formula; case; theory; Sc-N Wiberg bond order (bond to the leaving group); intrinsic atomic orbital charge on the central Sc [e]; intrinsic atomic orbital charge on the leaving N [e]; Sc-O Wiberg bond order (forming bond)
first transition state in the aqueous cleavage of the Sc-N bond of Sc(OH)F(H2O)-NHSc(OH)2(H2O) (a cluster model of ScN) by H2O2 (keeping its O-O bond); "3 further explicit waters, etchant at 1 mol/L, a path on which the metal first binds the new group; at this point: Sc-O forms and H transfer"; ωB97M-V/SMD//B3LYP-D4; 0.50; 1.45; -1.01; 0.14